First-principles data

DFT (PBEsol) gives TiNbGeSi3 (space group C2) (-0.5% uniaxial strain along [100]) a volume per atom of 14 A^3/atom.
DFT (PBEsol) gives In2AlP2As (space group Cm) a lattice parameter a of 13.60 Å, a cell parameter along the b axis of 4.100 Å, a cell parameter along the c axis of 5.800 Å, a density ρ of 4.459 g/cm^3, a mean distance to the closest neighbouring atom of 2.445 Å and an interaxial angle β in the conventional cell of 115.1 °.
DFT (PBE) predicts that Ir2Pt2GeSi (space group P3m1) has a heat of formation of -0.3 eV atom⁻¹.
DFT (PBE) predicts that HfTiSi4 (space group F222) has an electronic DOS in a window of about ±0.2 eV centered on the Fermi energy of 0.353 states/eV per atom.